r2SCAN+rVV10 gives the LaPb$_{3}$(100) (Pm$\bar{3}$m)/InTaO$_{4}$(11$\bar{1}$) (P2/c) interface a d$_{min}$ (film–substrate) of 2.20 angstrom and an interfacial dipole of -1.31 eV.

r2SCAN+rVV10 predicts that Im-3m Ta(100) on Fm-3m NaBr(100) has a d$_{min}$ (film–substrate) of 2.92 angstrom and an interfacial dipole of 1.55 eV.

r2SCAN+rVV10 predicts that Fd-3m MgCu2(100) on P21/c ZnAs2(100) has a d$_{min}$ (film–substrate) of 2.33 angstrom and an interfacial dipole of -0.47 eV.

r2SCAN+rVV10 predicts that Pnma IrSi(010) on P-4m2 Ga2AsP(100) [zincblende (110)] has a d$_{min}$ (film–substrate) of 2.23 angstrom and an interfacial dipole of 0.33 eV.

r2SCAN+rVV10 predicts that the TiRu(100) (Pm$\bar{3}$m)/YScO$_{3}$(100) (Pnma) interface has a d$_{min}$ (film–substrate) of 1.90 angstrom and an interfacial dipole of 1.56 eV.

r2SCAN+rVV10 predicts that the SmRh(111) (Pm$\bar{3}$m)/B(10$\bar{1}$1) (R$\bar{3}$m) interface has a d$_{min}$ (film–substrate) of 2.21 angstrom and an interfacial dipole of -0.66 eV.

r2SCAN+rVV10 gives Pm-3m Ni3Ge(111) on P-3m1 ZrSe2(0001) a d$_{min}$ (film–substrate) of 2.39 angstrom and an interfacial dipole of -0.23 eV.

r2SCAN+rVV10 gives the Pt(100) (Fm$\bar{3}$m)/RuP$_{2}$(101) (Pnnm) interface a d$_{min}$ (film–substrate) of 2.25 angstrom and an interfacial dipole of 0.71 eV.